Calculated properties

RbLiPa2S5 [#140] | DFT-r2SCAN | abs(m_spin) on Pa (SOC): 0.73 Bohr magnetons | total spin moment (SOC included): 1.86 μB per formula unit